compound, system, theory, remark, result
Cu(vtms) adsorbed on Cu(111), "vtms: vinyltrimethylsilane, SiC5H12", rev-vdW-DF2, -, shortest bond from adsorbate Cu to surface Cu 2.42 Å; longest Cu-C bond length within the adsorbate 2.08 Å; C-C bond length within the adsorbate 1.38 Å; longest C-Si bond length within the adsorbate 1.89 Å
Cu(hfac)2 adsorbed on Al-terminated θ-CuAl2(001) precovered with 21.9 Cu per nm², "1.83 nm² cell, hfac: hexafluoroacetylacetonate", rev-vdW-DF2, the surface itself rearranges; the layer rearranges into a lower form than its reference; it may split as it lands; the layer is metastable, shortest bond from adsorbate Cu to surface Cu 2.49 Å; shortest bond from adsorbate O to surface Cu 1.92 Å; shortest bond from adsorbate C to surface Cu 2.13 Å; longest Cu-O bond length within the adsorbate 2.23 Å; longest O-C bond length within the adsorbate 1.30 Å; longest C-C bond length within the adsorbate 1.55 Å